First-principles data

crystal; symmetry; case; theory; remark; result; lab value
PaOBr3; C2/m; -; hybrid DFT (HSE06); -; theoretical lowest direct bandgap 3.148 eV; -
ordered ZnS0.75Te0.25; P3m1; -; AM05; doubtful: it includes the strain energy of another functional's geometry; formation enthalpy -0.62 eV atom⁻¹; -
ferroelectric LiNbO3; R3c; -; DFT (PBEsol); -; "frequency of the lowest Γ-point optical mode (negative values denote imaginary frequencies) 148.5 cm⁻¹; mean electronic dielectric constant ε_∞ 5.483; polarization-averaged long-wavelength refractive index 2.341; birefringence Δn (n_e − n_o) -0.036"; electronic permittivity = 4.5 (single crystal, at 1060 nm, square of refractive index at 1.06 um), refractive index = 2.29 (at 633 nm, zero field), size of the birefringence = 0.086 (single crystal, at 633 nm)
GaAlO3; Cm; -0.75% biaxial strain in the (100) plane; DFT (PBEsol); -; "unit-cell parameter a 12.16 Å; cell parameter along the b axis 2.960 Å; unit-cell edge length c 5.680 Å; mass per unit volume 4.835 g/cm^3; mean nearest-neighbour distance 1.823 Å; minimum first-shell coordination distance d_min of Ga 1.819 Å"; -